Simulation summary

| formula | symmetry | system | functional | remark | result |
|---|---|---|---|---|---|
| the aqueous cleavage of the Ge-Sn bond of GeH3-SnH3 (a cluster model of GeSn) by OH⁻ | - | 3 further explicit waters, etchant at 1 mol/L, direct path with no adduct | PBE0-D3(BJ)/SMD//B3LYP-D4 | this method missed its lab check; the change with temperature is unreliable | common logarithm of the transition-state theory (TST) rate per bond per second in 1 molar etchant at 80 °C -3.7 |
| α-cristobalite SiO2(101) surface with 4.9 single silanol groups per nm² | - | band of the Si-O stretch of O bonded to Ru and Si (mixed with the motion of the slab's own bonds; one mode per cell) at the reacting site after the step O-H* + RuCp2 → O-Ru(C5H5)* + CpH, 1.6 nm² cell | DFT-PBEsol | such values missed their lab check in r2SCAN+rVV10; the product may have lower forms | ω_harm 989 1/cm |
| Ru(0001)-(2×2)-O (0.25 ML, hcp sites) | - | reaction aniline → C6H7N* (in which its C bonds to the surface's O), 1.01 nm² cell | r2SCAN+rVV10 | not checked against measurements | ΔE_r for forming the adsorbed products from the non-interacting reactants, with the surface annealed -1.77 eV |
| amorphous Al2O3 with 7.2 OH/nm² | - | tricarbonyl(cycloheptatriene)molybdenum adsorbed on a full inhibitor layer of acetylacetone (enol) (bound by Hacac + OH* → C5H7O2* + H2O; 3.6 per nm²), 1.11 nm² cell, gas at 10 Pa | transition-state theory on optB88-vdW//r2SCAN+rVV10 | not checked against measurements; one patch of a glass that a learned potential made; the slab has a lower form; with estimated vibrations | base-10 logarithm of the equilibrium fractional coverage of the intact adsorbate at 250 °C, without reactions -6.7 |
| O interstitial in low-density amorphous InGaZnO4 (5.24 g/cm³) | - | at a site where it rests at charge 0 as a peroxide ion, with O bonded to Ga at 1.93 Å, Zn at 2.25 Å, In at 2.48 Å, and O bonded to Zn at 2.11 Å, In at 2.15 Å, Zn at 2.38 Å | DFT-HSE06 | a learned potential made the glass; not checked against measurements, and a related check on crystals missed; a single hole may be bound too weakly; one site in one model; a lower form of another sort isn't counted | E_c − ε(0/-) 0.83 eV; E_c − ε(-/2-) 1.50 eV; ε(0/-) − E_v 1.84 eV; ε(-/2-) − E_v 1.16 eV |
| amorphous Si2N2O with 1.7 NH2, 3.4 OH and 3.4 NH per nm² | - | reaction O-H* + SiH4 → O-SiH3* + H2, 1.18 nm² cell | HSE06-D3(BJ)//r2SCAN+rVV10 | r2SCAN+rVV10 missed its lab check on barriers; its edge-sharing tetrahedra may be unusually reactive; one patch of a glass that a learned potential made; the slab has a lower form | ΔE‡ (from the adsorbed state) 1.38 eV; transition-state energy referenced to the reactants at infinite separation 1.03 eV |
| gas-phase reaction Co(allyl)(CO)3 → Co(CO)3 + allyl | - | - | ωB97M-V//PBE0-D3(BJ) | not checked against measurements; unsure, as CCSD(T) disagrees | bond strength as the dissociation enthalpy at T = 298 K 208.6 kJ/mol; Gibbs free energy of reaction at 298 K and 1 bar 151 kJ/mol; Gibbs free energy of reaction at 500 K and 1 bar 111 kJ/mol; Gibbs free energy of reaction at 700 K and 1 bar 71 kJ/mol |
| diamond cubic Si | Fd-3m | Ga on Si's site next to interstitial C, charge 0, C2v symmetry, local vibrational mode: the 2nd highest of 2, mainly a stretch of Ga-C | DFT-r2SCAN | - | KE(defect C)/KE(mode) 0.85; kinetic energy fraction of the mode localized on a Ga neighbor at 1.90 Å from the defect C 0.09; kinetic energy fraction of the mode localized on the larger contributor of the 2 Si neighbors at 1.82 Å from the defect C 0.03; lesser of the fractional contributions to the mode kinetic energy from the 2 Si neighbours 1.82 Å away from the C of the defect 0.03; angle of the mode eigenvector to a ⟨100⟩ axis at the defect's carbon atom 0 ° |
| about 10 Å of melt-quenched Ta3SiN2 sandwiched between fcc Rh(111) contacts | - | the lowest in energy of 3 small samples, listed from the bottom up, close-packed rows parallel, the two leads aligned | PBEsol + Landauer transport | the same calculation in r2SCAN missed its lab check on sharp joins of pure metals; a learned potential made the glass | areal resistance 2.97 fΩ m²; 1 − T̄ (T̄ = mean electron transmission probability) 86.7 %; conductance per area from the Landauer formula 0.2921 ×10¹⁵ S/m² |
| tetragonal (P42/nmc) Hf0.5Zr0.5O2 with N on 6.25% of the anion sites and compensating vacancies on 3.12% of the O sites | - | stress-free, one quasi-random Hf16Zr16O58N4 cell | r2SCAN+rVV10 | the tetragonal cell is distorted, and is tetragonal only on average; the cell is held, and may deform if free | effective polar vibrational mode frequency 233 1/cm |
| substitutional Si on the Ti site in amorphous Ti35Al15N50 | - | mean over sites | RPBE on r2SCAN geometries | not checked against measurements; a learned potential made the glass | energy of substitution with Si and Ti chemical potentials taken from the bulk elements 2.28 eV |
| gaseous HfOCl2 | - | name: dichlorooxohafnium | ωB97X-D3(BJ) | - | ω_1 (harmonic, 6 modes in ascending order) 42 1/cm; ω_2 (harmonic, 6 modes in ascending order) 99 1/cm; ω_3 (harmonic, 6 modes in ascending order) 194 1/cm; ω_4 (harmonic, 6 modes in ascending order) 366 1/cm; ω_5 (harmonic, 6 modes in ascending order) 390 1/cm; ω_6 (harmonic, 6 modes in ascending order) 968 1/cm |
| CSi | P63mc | 4H polytype, in shear on (0001) along [1-100], other stresses relaxed | RPBE | - | shear component of the Cauchy stress at an imposed shear strain of 1.4% 2.18 GPa; shear component of the Cauchy stress at an imposed shear strain of 3.5% 5.43 GPa; shear component of the Cauchy stress at an imposed shear strain of 7% 10.7 GPa; shear component of the Cauchy stress at an imposed shear strain of 10.5% 15.5 GPa; shear component of the Cauchy stress at an imposed shear strain of 14% 19.9 GPa; shear component of the Cauchy stress at an imposed shear strain of 17.5% 23.6 GPa |
| amorphous 1:1:2 indium-gallium-zinc oxide | - | Zn atom (bonded to 4 O; 2.72 Å from the defect) at interstitial H (charge -1; as H on metal; nearest metals Ga at 1.7 Å, In at 1.9 Å, Zn at 2.7 Å, In at 3.1 Å and Zn at 3.2 Å) | DFT-r2SCAN | such values missed their lab check; a learned potential made the glass; usually not the lowest form at this charge | electric quadrupole interaction constant C_Q(⁶⁷Zn) 19.1 MHz; electric field gradient asymmetry parameter 0.19 |
| amorphous HfO2 with 6.7 OH per nm² | - | reaction O-H* + HfCp2Me2 → O-Hf(C5H5)2Me* + CH4 (HfCp2Me2 = bis(cyclopentadienyl)dimethylhafnium) at a full inhibitor layer of aniline (bound by aniline + OH* → C6H6N* + H2O; 4.2 per nm²), 1.19 nm² cell | HSE06-D3(BJ)//r2SCAN+rVV10 | not checked against measurements; from a constrained structure, not a true saddle; one patch of a glass that a learned potential made | transition-state energy referenced to the reactants at infinite separation 5.23 eV; ΔE‡ (from the adsorbed state) 5.94 eV; ΔE_TS, inhibited minus uninhibited surface, each at its best site 5.70 eV |
| gaseous TiF4(NHMe2) | - | name: (dimethylamine)tetrafluorotitanium | binary-encounter-Bethe (BEB) theory on Hartree-Fock orbitals with an ωB97M-V threshold | not checked against measurements; Hartree-Fock's electronic state may differ from DFT's | total electron ionization (EI) cross-section maximum 13.4 Å²; peak position of the electron-impact ionization cross section 104 eV |